DFT results

r2SCAN+rVV10 run on BeCu2GeSe2S2 [C2] finished: mixing enthalpy with respect to I4̄2m BeCu₂GeS₄ and I4̄2m BeCu₂GeSe₄ = 3.574 meV/atom